Calculations on an ordered monolayer of the phosphonic acid C12H24F3O3P (R-PO(OH)2 → RPO3H* + ½ H2, R = 12,12,12-trifluorododecyl) on clean Pt(111) (5 molecules per nm², 1 per cell) with rev-vdW-DF2 (remark: not checked against measurements) yield a bare-substrate work function of 5.98 eV.